## VTi3Si4 [Pmmm], ε_biax = +0.5% in the (001) plane
DFT-PBEsol results
unit-cell edge length a: 3.517 angstrom
unit cell dimension b: 4.205 angstrom
cell parameter along the c axis: 7.485 angstrom
mass density: 4.603 g/cc
average distance from each atom to its closest neighbor: 2.555 angstrom
smallest first-neighbour distance of vanadium: 2.538 angstrom

## LiFeAs2O7 [C2]
PBE+U results
unit-cell edge length a: 6.787 angstrom
unit cell dimension b: 8.433 angstrom
cell parameter along the c axis: 4.824 angstrom
lattice parameter β (conventional cell): 104.3 °